Computed values

Task: estimate the DFT (r2SCAN) result for TaMo2 (space group I4/mmm).
Answer: calculated band gap 0.0 eV